Ti4CN3 in R-3m, +1.5% biaxial strain in the (0001) plane
functional: CHGNet 0.3.0 (machine-learned potential)
volume: 9.9 Å³/atom

MoSeTe in P-6m2, +2.25% biaxial strain in the (0001) plane
functional: PBEsol
remark: doubtful: the gap is so narrow that the bands may be inverted
hole effective mass (harmonic mean over directions): 0.792 m_e

antifluorite potassium hexabromorhenate(IV), -1.2% biaxial strain in the (001) plane
functional: PBE
remark: not the ground state
net magnetization: 0.33 μB per atom

Ta<sub>3</sub>HfO<sub>8</sub> in Immm, at 3 GPa
functional: SCAN
volume: 11.7 Å³/atom

LiHNb2O6 in R3, at 1.5 GPa
functional: MACE-MPA-0 (machine-learned potential)
volume: 10.2 Å³/atom

rock-salt lutetium bismuthide in Fm-3m, +0.8% uniaxial strain along [111]
functional: r²SCAN
near-Fermi-level density of states (DOS, window half-width ≈ 0.2 eV): 0.113 states/eV per atom
strain energy: 0.315 meV per atom
σ<sub>uniaxial</sub> (tensile > 0): 0.549 GPa

K2ThF6 in P-62m
functional: SevenNet-0 (machine-learned potential)
volume: 16.5 Å³/atom

YAl2N3 in Cmcm
functional: HSE06
calculated energy gap: 2.87 eV

AlZnScO<sub>4</sub> in R3m, -2% biaxial strain in the (0001) plane
functional: PBEsol
strain energy: 9.286 meV per atom
mean in-plane stress (negative in compression): -6.842 GPa

lead(II) selenide, sheet, -1% uniaxial strain in its plane, at right angles to a shortest lattice vector
functional: rVV10
ionisation energy: 4.57 eV

SnSi2 in Imma, +4.5% shear strain between [100] and [001]
functional: WC
near-Fermi-level density of states (DOS, window half-width ≈ 0.2 eV): 0.151 states/eV per atom

cobalt gallate in Fd-3m
functional: rSCAN
net magnetization: 0.00 μB per atom

HfSi<sub>2</sub>O<sub>6</sub> in C222
functional: PBEsol
formation energy from the elements: -2.90 eV/atom

HfSiN2O in Cm
functional: mBJ
hole effective mass (harmonic mean over directions): 3.040 m_e

Co<sub>4</sub>WMo in F-43m
functional: PET-OMat-S (machine-learned potential)
remark: without LO-TO splitting
maximum zone-center phonon frequency (no LO-TO splitting): 394 cm^-1

Ga<sub>4</sub>NAs<sub>3</sub> in R3m
functional: CHGNet 0.3.0 (machine-learned potential)
volume: 20.5 Å³/atom

cubic silicon nitride
functional: revPBE
calculated lowest direct bandgap: 3.434 eV
lab value: band gap 4.8 eV (c (cubic))

PbPdK<sub>2</sub>O<sub>4</sub> in I-4m2, on the lattice of Ag2PdPbO4
functional: PBE
near-Fermi-level density of states (DOS, window half-width ≈ 0.2 eV): 0.305 states/eV per atom

Cd<sub>2</sub>SeTe in P-4m2
functional: LAK
calculated energy gap: 1.08 eV

Cd<sub>2</sub>Ru<sub>2</sub>LaB in P4/mmm, +4.5% biaxial strain in the (001) plane, other dimensions held
functional: PBEsol
average nearest-neighbor distance ⟨d<sub>NN</sub>⟩: 2.516 angstrom
shortest B–X distance (X in the first shell): 2.223 angstrom
maximum first-shell B–neighbour separation r<sub>max</sub>: 2.223 angstrom

Al<sub>2</sub>LaYSi<sub>2</sub> in Imm2
functional: PET-OMat-S (machine-learned potential)
G<sub>H</sub>: 49.02 GPa
Hill-averaged Young's modulus: 122.1 GPa
Voigt-Reuss-Hill Poisson ratio ν<sub>VRH</sub>: 0.246
longitudinal acoustic velocity (polycrystalline average): 5.807 km s⁻¹
shear sound speed (polycrystalline): 3.371 km s⁻¹
elastic Debye temperature θ<sub>D</sub>: 399.4 K

GeSi<sub>5</sub> in P3m1, +2.25% biaxial strain in the (0001) plane
functional: optB88-vdW
volume: 21.7 Å³/atom

Zn<sub>2</sub>HgS<sub>3</sub> in P6<sub>3</sub>mc
functional: MACE-MPA-0 (machine-learned potential)
remark: without LO-TO splitting
maximum zone-center phonon frequency (no LO-TO splitting): 311 cm^-1

Hf2WTiO8 in Pm
functional: SevenNet-l3i5 (machine-learned potential)
volume: 12.1 Å³/atom

BiSbS<sub>3</sub>, sheet
functional: PBEsol
average nearest-neighbor distance ⟨d<sub>NN</sub>⟩: 2.698 angstrom
thickness excluding van der Waals radii: 6.588 angstrom
cell length a: 3.923 angstrom
b: 20.43 angstrom
mean radius of the first coordination shell around the sulfur site: 2.798 angstrom

ZrAl<sub>2</sub>PbO<sub>6</sub> in P4/mmm
functional: HSE06@PBE
calculated energy gap: 3.28 eV

GeSi<sub>2</sub>N<sub>4</sub> in P2<sub>1</sub>/m, at 5 GPa
functional: vdW-DF-C09
hole effective mass (harmonic mean over directions): 1.068 m_e

PtZnRb<sub>2</sub>Cl<sub>6</sub> in P-3m1
functional: r²SCAN
volume: 25.8 Å³/atom

YCaBaSbO<sub>6</sub> in F-43m
functional: MACE-MPA-0 (machine-learned potential)
volume: 15.0 Å³/atom

lead scandium tantalate in P4/mmm
functional: LDA
formation energy from the elements: -2.68 eV/atom

trichromium silicide in Pm-3n, -3.6% biaxial strain in the (111) plane
functional: PBEsol
calculated energy gap: 0.00 eV
lab value: unstrained Cr3Si (A15, Pm-3n): band gap 0 eV (metallic, no gap)

corundum-type gallium(III) oxide, +2.4% biaxial strain in the (0001) plane
functional: GFN1-xTB (tight binding)
strain energy: 10.55 meV per atom
mean in-plane stress (negative in compression): 6.566 GPa